Simulation summary

Formula & Space group & System & Method & Remark & Formation enthalpy [eV] \\
\hline
hexagonal Ca$_{6}$NiAs$_{2}$ & P$\bar{6}$2m, #189 & $\mathrm{Vac_{Ca}}^{0}$ (11-fold site), 27-atom host supercell, chemical potentials taken from the elemental phases & MACE-MPA-0 (machine-learned potential) & - & 0.94 \\
monoclinic CdHg$_{2}$Zn$_{2}$Te$_{5}$ & Cm, #8 & $\mathrm{Vac_{Hg}}^{0}$ (site 1 of 2), 30-atom host supercell, chemical potentials taken from the elemental phases & r2SCAN & doubtful: it includes the strain energy of another functional's geometry & 1.30 \\
tetragonal Ba$_{2}$GaNbO$_{6}$ & P4/mmm, #123 & $\mathrm{Nb_{Ga}}^{0}$, 40-atom host supercell, chemical potentials taken from the elemental phases & MACE-MPA-0 (machine-learned potential) & - & -2.90 \\
trigonal PtNiCu$_{2}$Al$_{6}$ & P3m1, #156 & $\mathrm{Vac_{Al}}^{0}$ (site 3 of 6), 30-atom host supercell, chemical potentials taken from the elemental phases & PBEsol & - & 1.74 \\
rhombohedral ordered Sc$_{0.4}$In$_{0.6}$N & R3m, #160 & $\mathrm{Vac_{In}}^{0}$ (site 1 of 3), 30-atom host supercell, chemical potentials taken from the elemental phases & HSE06 & doubtful: it includes the strain energy of another functional's geometry & 6.27 \\
hexagonal Ba$_{3}$RuN$_{3}$ & P6$_{3}$/m, #176 & $\mathrm{N_{i}}^{0}$, 28-atom host supercell, chemical potentials taken from the elemental phases & r²SCAN+SOC & doubtful: it includes the strain energy of another functional's geometry & -0.39 \\
tetragonal WPtAl & I$\bar{4}$m2, #119 & $\mathrm{Vac_{W}}^{0}$ (next to 6 Al, 4 Pt and 2 W), 24-atom host supercell, chemical potentials taken from the elemental phases & r2SCAN & - & 1.19 \\
monoclinic HCuTlSO$_{5}$ & P2$_{1}$/m, #11 & $\mathrm{Vac_{O}}^{0}$ (site 1 of 4), 36-atom host supercell, chemical potentials taken from the elemental phases & r2SCAN & doubtful: two programs disagree under PBEsol & 3.55 \\
monoclinic Sn$_{2}$OF$_{2}$ & C2/m, #12 & $\mathrm{Vac_{O}}^{0}$, 30-atom host supercell, chemical potentials taken from the elemental phases & MACE-MPA-0 (machine-learned potential) & doubtful: it includes the strain energy of another functional's geometry & 4.03 \\
Ba5Ca & P4/mmm & neutral Ca interstitial, 24-atom cell, Ca-rich & PET-MAD-S 1.6 (machine-learned potential) & - & 1.54 \\
trigonal Hf$_{3}$Pt$_{2}$S$_{3}$Se$_{7}$ & P3m1, #156 & $\mathrm{Vac_{Hf}}^{0}$ (site 1 of 3), 45-atom host supercell, chemical potentials taken from the elemental phases & r²SCAN+D3(BJ) & - & 7.83 \\
tetragonal La$_{2}$IrPt$_{3}$Ga$_{4}$ & P$\bar{4}$m2, #115 & $\mathrm{H_{i}}^{0}$, 30-atom host supercell, chemical potentials taken from the elemental phases & r²SCAN+rVV10 & - & 0.03 \\
monoclinic Ba$_{4}$Bi$_{2}$S & C2/m, #12 & $\mathrm{Vac_{S}}^{0}$, 28-atom host supercell, chemical potentials taken from the elemental phases & r2SCAN & - & 4.91 \\
rhombohedral ordered Si$_{0.5}$Ge$_{0.125}$Sn$_{0.375}$ & R3, #146 & $\mathrm{Sn_{Ge}}^{0}$, 32-atom host supercell, chemical potentials taken from the elemental phases & mBEEF & doubtful: it includes the strain energy of another functional's geometry & -0.13 \\
monoclinic Ca$_{3}$Ir$_{2}$B & C2/c, #15 & $\mathrm{Ca_{Ir}}^{0}$, 24-atom host supercell, chemical potentials taken from the elemental phases & r²SCAN+SOC & doubtful: it includes the strain energy of another functional's geometry & 2.97 \\
hexagonal Hf$_{3}$Cu$_{2}$Zn$_{3}$ & P$\bar{6}$2m, #189 & $\mathrm{Xe_{i}}^{0}$, 24-atom host supercell, chemical potentials taken from the elemental phases & r²SCAN+SOC & doubtful: it includes the strain energy of another functional's geometry & 6.05 \\